Calculated properties

Q: What does RPBE give for the (0001) face of C40 niobium disilicide (8.8-Å-thick slab)?
A: The density of states within about 0.2 eV of the Fermi level is 0.801 states/eV per atom.

Task: estimate the PBEsol result for the (110) surface of TaVRu2 in P4/mmm (4.1 Å film).
Answer: density of states within about 0.2 eV of the Fermi level 1.264 states/eV per atom

Task: estimate the WC result for a (001) film of magnesium monoxide (around 10 angstroms thick, outermost magnesium swapped out for copper).
Answer: density of states within about 0.2 eV of the Fermi level 0.488 states/eV per atom

Q: What does PBE give for a (001) film of NiSi (about 11 Å thick, with Co for the outermost Ni)?
A: The density of states within about 0.2 eV of the Fermi level is 0.388 states/eV per atom.

Task: estimate the LDA result for the (001) face of C49 zirconium disilicide (5.5-Å-thick slab).
Answer: density of states within about 0.2 eV of the Fermi level 0.531 states/eV per atom

Task: estimate the PBEsol result for the (110) face of NiCoFe₂B₂ in Fmm2 (5.3-Å-thick slab).
Answer: density of states within about 0.2 eV of the Fermi level 0.823 states/eV per atom, spin polarisation near the Fermi level -40.35 % and largest spin moment on one atom 2.553 μB

Task: estimate the PBE result for the (101̄0) face of Ti₂Zr in P6/mmm (4.0-Å-thick slab).
Answer: density of states within about 0.2 eV of the Fermi level 2.549 states/eV per atom

Task: estimate the LDA (VWN)+SOC result for the (111) face of Ag₃Hg in Pm3̄m (4.7-Å-thick slab).
Answer: density of states within about 0.2 eV of the Fermi level 0.390 states/eV per atom

Q: What does r2SCAN give for the (100) face of ZnNiLaSi in Cmmm (8.3-Å-thick slab)?
A: The density of states within about 0.2 eV of the Fermi level is 0.550 states/eV per atom.

Q: What does LDA give for the (001) face of PbMg in Pmma (21.4-Å-thick slab)?
A: The density of states within about 0.2 eV of the Fermi level is 0.410 states/eV per atom.

Task: estimate the PBEsol result for the (110) surface of FeCoB in Fmmm (5.3 Å film).
Answer: density of states within about 0.2 eV of the Fermi level 0.907 states/eV per atom, spin polarisation near the Fermi level -41.34 % and largest spin moment on one atom 2.547 μB

Q: What does PBEsol give for the (001) surface of Ru3Co in C2/m (13.7 Å film)?
A: The density of states within about 0.2 eV of the Fermi level is 1.266 states/eV per atom and the spin polarisation near the Fermi level is 0.63 %.

Q: What does LDA give for the (112̄0) face of MoHfCN in P3m1 (4.4-Å-thick slab)?
A: The density of states within about 0.2 eV of the Fermi level is 0.764 states/eV per atom.

Q: What does r²SCAN+D3(BJ)-ATM give for SrHfTe6 in Amm2?
A: The density of states within about 0.2 eV of the Fermi level is 0.317 states/eV per atom.

Q: What does optB88-vdW give for the (110) face of Ru₂NbTi in Fm3̄m (4.4-Å-thick slab)?
A: The density of states within about 0.2 eV of the Fermi level is 0.855 states/eV per atom.

Task: estimate the r²SCAN+rVV10 result for a sheet of SnNbS₂Se₂ in Pm (1-layer slab).
Answer: density of states within about 0.2 eV of the Fermi level 0.363 states/eV per atom